Calculated properties

| Compound | Symmetry | Theory | Volume [Å³ per atom] |
|---|---|---|---|
| MnFeSb (manganese iron antimonide) | P63mc, hexagonal | DFT-r2SCAN | 16.5 |